{"compound": "Cu(111) (clean surface)", "system": "ordered monolayer of the sulfonic acid C12H26O3S (R-SO3H → RSO3* + ½ H2, R = dodecyl), coverage 5.21 molecules nm⁻², 2 per surface cell", "method": "rev-vdW-DF2", "remark": "this kind of calculation missed its lab check; such tilts were far too large", "mean tilt of the tails from the surface normal [degrees]": 29}